DFT results

CaAg<sub>2</sub>SiS<sub>4</sub> in I222 by r2SCAN => bulk over shear modulus 3.41, longitudinal sound speed 4.09 km/s, transverse sound speed 1.88 km/s, mean sound speed 2.12 km/s, Debye temperature 228 K, minimum lattice thermal conductivity 0.57 W/(m K)